Calculated properties

Within SevenNet-0 (machine-learned potential), Ca2Rh in #139 (remark: doubtful: it relaxed to a cell whose proportions differ from the given one's by over 8%) is found to have a lowest optical phonon frequency at Γ (imaginary shown as negative) of 113.6 cm-1.